{"formula": "ZrCuAl2", "sg": "P4/mmm", "case": "neutral missing Cu atom (v(Cu)), supercell size: 32 atoms", "xc": "DFT (r2SCAN)", "average nearest-neighbor outward relaxation at the defect site [angstrom]": 0.020, "greatest distance moved by any host atom [angstrom]": 0.053}
{"formula": "MgLa2Ni4Sb3", "sg": "P-4m2", "case": "neutral missing La atom (v(La)), supercell size: 30 atoms", "xc": "DFT (r2SCAN)", "average nearest-neighbor outward relaxation at the defect site [angstrom]": -0.013, "greatest distance moved by any host atom [angstrom]": 0.166}
{"formula": "CaMg5Se6", "sg": "C2/m", "case": "neutral missing Mg atom (v(Mg)) (site 2 of 3), supercell size: 36 atoms", "xc": "DFT (r2SCAN)", "average nearest-neighbor outward relaxation at the defect site [angstrom]": 0.094, "greatest distance moved by any host atom [angstrom]": 0.107}
{"formula": "Ag2Cu3NiSn2", "sg": "Pm", "case": "neutral antisite Cu on the Ag sublattice (Cu(Ag)) (next to 2 Ag, 6 Cu and 4 Sn), supercell size: 32 atoms", "xc": "DFT (r2SCAN)", "average nearest-neighbor outward relaxation at the defect site [angstrom]": -0.052, "greatest distance moved by any host atom [angstrom]": 0.226}
{"formula": "Sb3Te2", "sg": "R-3m", "case": "neutral missing Sb atom (v(Sb)) (6-fold site), supercell size: 65 atoms", "xc": "DFT (r2SCAN)", "average nearest-neighbor outward relaxation at the defect site [angstrom]": -0.070, "greatest distance moved by any host atom [angstrom]": 0.123}
{"formula": "CsScS2", "sg": "R3m", "case": "neutral S vacancy (site 1 of 2), 28-atom cell", "xc": "DFT (r2SCAN)", "average nearest-neighbor outward relaxation at the defect site [angstrom]": 0.202, "greatest distance moved by any host atom [angstrom]": 0.203}
{"formula": "Au2AgInSb", "sg": "P3m1", "case": "neutral antisite Ag on the Sb sublattice (Ag(Sb)), supercell size: 30 atoms", "xc": "DFT (r2SCAN)", "average nearest-neighbor outward relaxation at the defect site [angstrom]": -0.009, "greatest distance moved by any host atom [angstrom]": 0.149}
{"formula": "FePt6Cu", "sg": "Fm-3m", "case": "neutral antisite Fe on the Cu sublattice (Fe(Cu)), supercell size: 32 atoms", "xc": "DFT (r2SCAN)", "remark": "not the ground state", "average nearest-neighbor outward relaxation at the defect site [angstrom]": -0.007, "greatest distance moved by any host atom [angstrom]": 0.007}
{"formula": "HfFe4Pd", "sg": "F-43m", "case": "neutral missing Hf atom (v(Hf)), supercell size: 24 atoms", "xc": "DFT (r2SCAN)", "average nearest-neighbor outward relaxation at the defect site [angstrom]": -0.022, "greatest distance moved by any host atom [angstrom]": 0.034}
{"formula": "Y2Pd6B", "sg": "P4/mmm", "case": "neutral Y vacancy, 36-atom cell", "xc": "DFT (r2SCAN)", "average nearest-neighbor outward relaxation at the defect site [angstrom]": -0.036, "greatest distance moved by any host atom [angstrom]": 0.091}
{"formula": "La2MnPt3As4", "sg": "P-4m2", "case": "neutral missing As atom (v(As)) (site 2 of 3), supercell size: 30 atoms", "xc": "DFT (PBEsol)", "remark": "not the ground state", "average nearest-neighbor outward relaxation at the defect site [angstrom]": 0.005, "greatest distance moved by any host atom [angstrom]": 0.134}
{"formula": "HfZrTaSi6", "sg": "P2", "case": "neutral missing Zr atom (v(Zr)), supercell size: 36 atoms", "xc": "DFT (r2SCAN)", "average nearest-neighbor outward relaxation at the defect site [angstrom]": -0.060, "greatest distance moved by any host atom [angstrom]": 0.150}
{"formula": "TiCoPdGa", "sg": "I-4m2", "case": "neutral Ti-on-Pd antisite, 32-atom cell", "xc": "DFT (r2SCAN)", "average nearest-neighbor outward relaxation at the defect site [angstrom]": 0.010, "greatest distance moved by any host atom [angstrom]": 0.059}
{"formula": "SrPt4Ge2", "sg": "P4_2/mnm", "case": "neutral missing Sr atom (v(Sr)), supercell size: 28 atoms", "xc": "DFT (r2SCAN)", "average nearest-neighbor outward relaxation at the defect site [angstrom]": -0.035, "greatest distance moved by any host atom [angstrom]": 0.301}
{"formula": "Sc4InN3", "sg": "P6_3/mmc", "case": "neutral antisite Sc on the In sublattice (Sc(In)), supercell size: 48 atoms", "xc": "DFT (r2SCAN)", "average nearest-neighbor outward relaxation at the defect site [angstrom]": 0.034, "greatest distance moved by any host atom [angstrom]": 0.096}
{"formula": "Ti3VC2N2", "sg": "Cm", "case": "neutral missing N atom (Va(N)) (next to 5 Ti and 1 V), supercell size: 32 atoms", "xc": "DFT (r2SCAN)", "average nearest-neighbor outward relaxation at the defect site [angstrom]": 0.087, "greatest distance moved by any host atom [angstrom]": 0.098}